First-principles data

At the DFT-r2SCAN level, PdPtSc (Cmcm, no. 63) shows an electrons per atom (filled shells, Sc 3d) of 1.7, a band centre from the Fermi level (filled shells, Sc 3d) of -2.84 eV, an electrons per atom (filled shells, Pd 4d) of 9.3, a band centre from the Fermi level (filled shells, Pd 4d) of -2.94 eV, an electrons per atom (filled shells, Pt 5d) of 9.1 and a band centre from the Fermi level (filled shells, Pt 5d) of -3.42 eV. According to DFT-r2SCAN, Ag2Au2Pt (P-1, no. 2) has an electrons per atom (filled shells, Pt 5d) of 9.2, a band centre from the Fermi level (filled shells, Pt 5d) of -2.46 eV, an electrons per atom (filled shells, Ag 4d) of 9.9, a band centre from the Fermi level (filled shells, Ag 4d) of -4.51 eV, an electrons per atom (filled shells, Au 5d) of 9.8 and a band centre from the Fermi level (filled shells, Au 5d) of -4.26 eV. At the DFT-r2SCAN level, Ir4MnTi5 (P4/mmm, no. 123) shows an electrons per atom (filled shells, Ti 3d) of 2.8, a band centre from the Fermi level (filled shells, Ti 3d) of -2.83 eV, an electrons per atom (filled shells, Mn 3d) of 6.0, a band centre from the Fermi level (filled shells, Mn 3d) of -1.76 eV, an electrons per atom (filled shells, Ir 5d) of 8.0 and a band centre from the Fermi level (filled shells, Ir 5d) of -3.81 eV. According to DFT-r2SCAN, Mg3Zr5 (Cmmm, no. 65) has an electrons per atom (filled shells, Zr 4d) of 3.4 and a band centre from the Fermi level (filled shells, Zr 4d) of -1.17 eV. According to DFT-r2SCAN, LaPdZn6 (P4/mmm) has an electrons per atom (filled shells, La 5d) of 2.9, a band centre from the Fermi level (filled shells, La 5d) of -1.89 eV, an electrons per atom (filled shells, La 4f) of 0.2, a band centre from the Fermi level (filled shells, La 4f) of -1.42 eV, an electrons per atom (filled shells, Pd 4d) of 9.6 and a band centre from the Fermi level (filled shells, Pd 4d) of -3.26 eV. According to r2SCAN+U, O24P6Sb2TiV3 (P1, no. 1) has an electrons per atom (filled shells, Sb 5p) of 1.3, a band centre from the valence band top (filled shells, Sb 5p) of -6.66 eV, an electrons per atom (filled shells, P 3p) of 1.0, a band centre from the valence band top (filled shells, P 3p) of -7.56 eV, an electrons per atom (filled shells, O 2p) of 4.9 and a band centre from the valence band top (filled shells, O 2p) of -5.45 eV. According to DFT-r2SCAN, PdPt4Rh (Fddd, no. 70) has an electrons per atom (filled shells, Rh 4d) of 8.2, a band centre from the Fermi level (filled shells, Rh 4d) of -2.69 eV, an electrons per atom (filled shells, Pd 4d) of 9.2, a band centre from the Fermi level (filled shells, Pd 4d) of -3.03 eV, an electrons per atom (filled shells, Pt 5d) of 8.9 and a band centre from the Fermi level (filled shells, Pt 5d) of -3.41 eV. According to r2SCAN+rVV10, Cs5PtSb2 (R-3m, no. 166) has an electrons per atom (filled shells, Sb 5p) of 4.4 and a band centre from the Fermi level (filled shells, Sb 5p) of -1.35 eV. According to r2SCAN+rVV10, CoSe2Ta (P2_1/c, no. 14) has an electrons per atom (filled shells, Co 3d) of 7.8, a band centre from the Fermi level (filled shells, Co 3d) of -2.29 eV, an electrons per atom (filled shells, Ta 5d) of 4.0, a band centre from the Fermi level (filled shells, Ta 5d) of -3.41 eV, an electrons per atom (filled shells, Se 4p) of 4.4 and a band centre from the Fermi level (filled shells, Se 4p) of -4.24 eV. At the r2SCAN+rVV10 level, GaSi2Te6 (C2/c) shows an electrons per atom (filled shells, Te 5p) of 4.2 and a band centre from the Fermi level (filled shells, Te 5p) of -2.36 eV. According to r2SCAN+rVV10, Au6Cs3RbS5 (P31m, no. 157) has an electrons per atom (filled shells, Cs 5p) of 6.0, a band centre from the valence band top (filled shells, Cs 5p) of -8.17 eV, an electrons per atom (filled shells, Rb 4p) of 6.0, a band centre from the valence band top (filled shells, Rb 4p) of -10.54 eV, an electrons per atom (filled shells, Au 5d) of 9.6 and a band centre from the valence band top (filled shells, Au 5d) of -3.12 eV. According to DFT-r2SCAN, As3P2SY6 (C2/m, no. 12) has an electrons per atom (filled shells, Y 4d) of 2.0, an electrons per atom (filled shells, As 4s) of 1.5, a band centre from the Fermi level (filled shells, As 4s) of -10.97 eV, an electrons per atom (filled shells, As 4p) of 4.0, a band centre from the Fermi level (filled shells, As 4p) of -2.83 eV and an electrons per atom (filled shells, P 3p) of 4.0. At the r2SCAN+rVV10 level, BiCuPdTe3 (P2_12_12_1, no. 19) shows an electrons per atom (filled shells, Pd 4d) of 9.3, a band centre from the valence band top (filled shells, Pd 4d) of -3.09 eV, an electrons per atom (filled shells, Te 5s) of 1.8, a band centre from the valence band top (filled shells, Te 5s) of -11.34 eV, an electrons per atom (filled shells, Te 5p) of 4.3 and a band centre from the valence band top (filled shells, Te 5p) of -2.95 eV. At the DFT-r2SCAN level, PdPt6Rh5 (Immm, no. 71) shows an electrons per atom (filled shells, Rh 4d) of 8.2, a band centre from the Fermi level (filled shells, Rh 4d) of -2.76 eV, an electrons per atom (filled shells, Pd 4d) of 9.2, a band centre from the Fermi level (filled shells, Pd 4d) of -3.02 eV, an electrons per atom (filled shells, Pt 5d) of 8.9 and a band centre from the Fermi level (filled shells, Pt 5d) of -3.67 eV. According to DFT-r2SCAN, Li3Se8Y3Zr (R-3m, no. 166) has an electrons per atom (filled shells, Y 4d) of 1.8, an electrons per atom (filled shells, Zr 4d) of 2.5, an electrons per atom (filled shells, Se 4p) of 4.8 and a band centre from the valence band top (filled shells, Se 4p) of -1.95 eV. At the r2SCAN+U level, F6Fr2Mo (I4/mmm, no. 139) shows an electrons per atom (filled shells, Mo 4d) of 3.5, a band centre from the valence band top (filled shells, Mo 4d) of -3.82 eV, an electrons per atom (filled shells, F 2p) of 5.6 and a band centre from the valence band top (filled shells, F 2p) of -4.00 eV. According to r2SCAN+U, FeO8Rh3Zn2 (R-3m, no. 166) has an electrons per atom (filled shells, O 2p) of 5.1 and a band centre from the valence band top (filled shells, O 2p) of -4.73 eV. According to r2SCAN+rVV10, IP7Sr2 (P2_13, no. 198) has an electrons per atom (filled shells, P 3p) of 3.6, an electrons per atom (filled shells, I 5p) of 5.6 and a band centre from the valence band top (filled shells, I 5p) of -2.22 eV. According to DFT-r2SCAN, EuMnNH2 (P4/mmm) has an electrons per atom (filled shells, Eu 5d) of 1.5, a band centre from the Fermi level (filled shells, Eu 5d) of -4.32 eV, an electrons per atom (filled shells, Eu 4f) of 6.7, a band centre from the Fermi level (filled shells, Eu 4f) of -0.53 eV, an electrons per atom (filled shells, Mn 3d) of 5.5 and a band centre from the Fermi level (filled shells, Mn 3d) of -3.32 eV. According to DFT-r2SCAN, C2SiTa4Zn (P-6m2, no. 187) has an electrons per atom (filled shells, Ta 5d) of 4.0, a band centre from the Fermi level (filled shells, Ta 5d) of -3.50 eV, an electrons per atom (filled shells, Zn 3d) of 9.9, a band centre from the Fermi level (filled shells, Zn 3d) of -6.99 eV, an electrons per atom (filled shells, Si 3p) of 2.9 and a band centre from the Fermi level (filled shells, Si 3p) of -3.61 eV. At the r2SCAN+rVV10 level, C4H8N2O5 (P2_1/c, no. 14) shows an electrons per atom (filled shells, N 2p) of 3.9 and a band centre from the valence band top (filled shells, N 2p) of -5.59 eV. At the r2SCAN+rVV10 level, C5H6AgClN2O4 (P-1) shows an electrons per atom (filled shells, Ag 4d) of 9.8, a band centre from the valence band top (filled shells, Ag 4d) of -2.06 eV, an electrons per atom (filled shells, C 2p) of 2.8, a band centre from the valence band top (filled shells, C 2p) of -5.68 eV, an electrons per atom (filled shells, O 2p) of 4.7 and a band centre from the valence band top (filled shells, O 2p) of -4.31 eV. According to r2SCAN+rVV10, Br8H2KTc (P-1, no. 2) has an electrons per atom (filled shells, K 3p) of 6.0, a band centre from the valence band top (filled shells, K 3p) of -12.24 eV, an electrons per atom (filled shells, Tc 4d) of 5.3, a band centre from the valence band top (filled shells, Tc 4d) of -2.80 eV, an electrons per atom (filled shells, H 1s) of 0.6 and a band centre from the valence band top (filled shells, H 1s) of -5.17 eV. At the DFT-r2SCAN level, CrSe6Ti3 (R-3, no. 148) shows an electrons per atom (filled shells, Cr 3d) of 4.8, a band centre from the Fermi level (filled shells, Cr 3d) of -2.41 eV, an electrons per atom (filled shells, Ti 3d) of 2.8, a band centre from the Fermi level (filled shells, Ti 3d) of -2.85 eV, an electrons per atom (filled shells, Se 4p) of 4.6 and a band centre from the Fermi level (filled shells, Se 4p) of -3.74 eV.